vitreous Si2N2O, reaction Si-O + HF → Si-F + H-O of one molecule with one Si-O bond, at one 1.61 Å bond picked as typical, with the attacked Si bonded to 3 O and 1 N, and the leaving O to 2 Si at an angle of 122° to the bond by PBE0-D3(BJ) on r2SCAN+rVV10 geometries (remark: a learned potential made the glass) -> computed Γ-point band gap of the cell before the molecule is introduced 5.91 eV, computed supercell band gap at Γ with the unreacted molecule nearby 5.96 eV
amorphous SiBCN with 8% H (modelled as Si28B24N54C8H10), reaction Si-N + H2O → Si-OH + H-N of one molecule with one Si-N bond, at one 1.71 Å bond picked as typical, with the attacked Si bonded to 3 N and 1 C, and the leaving N to 1 H and 2 Si at angles of 114° and 128° to the bond by r2SCAN+rVV10 (remark: the glass is a bond-switching model; this glass's gap and easiest reactions may be those of defects; the attacked bond doesn't fully break) -> computed zone-center band gap of the transition-state supercell 2.26 eV, computed Γ-point electronic gap of the cell in the reaction's final state 2.20 eV
amorphous CaMgSi2O6, reaction Ca-O + H2O → Ca-OH + H-O of one molecule with one Ca-O bond, at one 2.56 Å bond picked as typical, with the attacked Ca bonded to 7 O, and the leaving O to 1 Si, 1 Mg and 2 Ca at angles of 92°, 93° and 96° to the bond by PBE0-D3(BJ) on r2SCAN+rVV10 geometries (remark: a learned potential made the glass; the molecule falls apart with no barrier) -> computed Γ-point electronic gap of the cell in the reaction's final state 6.57 eV
a-BN with sp² hybridization, reaction B-N + HF → B-F + H-N of one molecule with one B-N bond, at one 1.42 Å bond picked as typical, with the attacked B bonded to 3 N, and the leaving N to 3 B at angles of 102° and 115° to the bond by r2SCAN+rVV10 (remark: the glass is a bond-switching model; the molecule splits at another bond first; the attacked bond doesn't fully break) -> computed Γ-point electronic gap of the cell in the reaction's final state 2.39 eV